Simulation summary

SrHfP2O8 (space group C2/m), Ge substituting for P, 1 in 6
functional: r²SCAN+D3(BJ)
net spin moment of the cell: 1 μB
largest spin moment on one atom: 0.740 μB

rock-salt TaC (space group Fm-3m), Cd substitutional on Ta (Cd_Ta), 1 out of 27
functional: HSE
substitution energy: 5.40 eV

indium gallium aluminum nitride (InGa4Al3N8) (space group Cm), B substitutional on Al (B_Al) (site 3 of 3), 1 out of 9
functional: SevenNet-0 (machine-learned potential)
substitution energy: 2.48 eV

LaGa6Al intermetallic (space group P4/mmm), Hg substitutional on Ga (Hg_Ga) (next to 2 Al and 3 Ga), 1 out of 24
functional: GGA-PBEsol
substitution energy: 0.16 eV